Simulation summary

Q: What does r²SCAN give for wurtzite MgS (P63mc)?
A: The magnetization M is 0.00 μB/atom.

Task: estimate the HSE result for Cu2ZnTiS4 (No. 82).
Answer: calculated energy band gap 1.81 eV

Task: estimate the r2SCAN+U+rVV10 result for a (120)-oriented CuO2 surface (No. 58).
Answer: E_surf 0.76 J/m2

Task: estimate the r²SCAN result for Sr2TiGeO6 (No. 123).
Answer: G 128 GPa and Young modulus 315 GPa

Q: What does r²SCAN give for Lu2NiSi6 (No. 12)?
A: The cell volume per atom is 16.6 Å3/atom.

Q: What does r²SCAN give for ScHfO3(OH) (No. 14)?
A: The theoretical density is 6.78 g/cm³, the energy above the convex hull of competing phases is 36 meV atom⁻¹ and the atomization energy per atom is 6.64 eV per atom.

Task: estimate the r²SCAN result for CaGe2O5 (No. 61).
Answer: theoretical density 5.08 g/cm³, energy above the convex hull of competing phases 86 meV atom⁻¹ and atomization energy per atom 5.20 eV per atom
In the lab, CaGe2O5 (phase not stated) shows a density of 4.86 g/cm³.

Task: estimate the r²SCAN result for MgRuRhIrGeSi (Pnma).
Answer: G 50 GPa and Young modulus 131 GPa

Task: estimate the MS2 result for interstitial He in Y3Pt4 (R-3).
Answer: difference in total cell magnetic moment (with minus without one interstitial He atom) 0.00 μ_B

Q: What does r²SCAN give for the (20-21) surface of TbPdTl (P-62m)?
A: The E_surf is 1.08 J/m2.

Q: What does r²SCAN give for TbCoSi3 (No. 107)?
A: The G is 79 GPa and the Young modulus is 197 GPa.

Q: What does r²SCAN give for Sr3LaAl8 (Cmcm) (remark: the magnetic order is undecided)?
A: The largest site-resolved magnetic moment is 0.14 μ_B, the saturation magnetization is 0.03 T and the magnitude of the spin polarisation of the Fermi-level density of states is 26 %.